Calculated properties

- beta-Si3N4 (P63/m), Ge_Si-H_i associate, charge 0, spin 1/2, about Cs symmetry, nucleus: N with 2 Si at 1.72 to 1.73 Å and 1 Ge at 1.88 Å, 1.88 Å from the atom with the most spin, mean of 2 alike: r2SCAN on HSE06 geometries (remark: this charge is never the stable one) ¹⁴N nuclear quadrupole coupling constant -2.34 MHz, atomic spin population (Voronoi partitioning) 0.078 electrons